Calculated properties

- a-Al2O3 surface, no adsorbates, reaction AlCl3(NH3)* + NH3(g) → AlCl3(NH3)2* at a top Al atom (originally bonded to 3 O), in-plane supercell area: 1.11 nm2: r2SCAN+rVV10 (remark: not checked against measurements; a state may be metastable; one patch of a glass that a learned potential made) energy of reaction for ligand uptake -0.97 eV
- Ru(0001) (clean), band of the wag of NH2 bonded to two Ru (one mode per cell) at the reacting site after the step NH3 → NH2* + H* (NH3 dissociates at a bond to H), slab model with a cell area of 1.0 nm²: GGA-PBEsol (remark: such values missed their lab check in r2SCAN+rVV10; the product may have lower forms) ν̃_harm 712 cm⁻¹
- near-interface regular In–O bond, a-Al2O3 on a-InGaZnO4, 2.0 Å into the amorphous InGaZnO4 from interface 1, total charge 0, reaction: among the atoms of In-O + HF, a step that breaks In-O, In-O, In-O, In-O, Zn-O, O-Al and O-H and forms In-O, In-O, In-F, In-O, O-Al, O-Al and O-H: r2SCAN+rVV10 (remark: one path at one site in one model; a more direct path may be much lower; not checked against measurements) forward activation energy 0.79 eV, Ea,rev 1.30 eV
- gas-phase bond fission of FeH2 yielding FeH + H: B2GP-PLYP-D3(BJ)//ωB97X-D3(BJ) (remark: not checked against measurements; spin-contaminated) bond dissociation energy at 0 K 3.07 eV